Simulation summary

Compound & Space group & Functional & Remark & Relative total energy (Pbam phase taken as zero) [meV per atom] \\
\hline
Cd2SnO4 & C2/m & HISS & doubtful: it includes the strain energy of another functional's geometry & 78.61 \\